DFT results

Compound	Symmetry	Case	Theory	Result
monoclinic Pt₇Nb	C2/m	neutral niobium antisite on the platinum site (Nb_Pt) (next to 2 Nb and 10 Pt), cell size N_atoms = 32	PBEsol	DOS near EF (about ±0.4 eV) 0.752 states/eV per atom
tetragonal Al₁₂NbTi₆Ta₅	I4/mmm	-	HSE06	calculated bandgap energy 0.00 eV